* intermetallic MnFe2Al (Fm-3m, cubic), on the lattice of MnFe2Ga: DFT-r2SCAN (remark: doubtful; without LO-TO splitting) highest phonon wavenumber at q = 0 (without LO–TO splitting) 321 cm-1
* gold, +1.5% uniaxial strain along [001]: WC (remark: doubtful: the k-mesh, or the interpolation on it, may be too coarse) total energy per atom referenced to zero strain 0.063 meV per atom, σ_uniaxial (tensile > 0) 0.506 GPa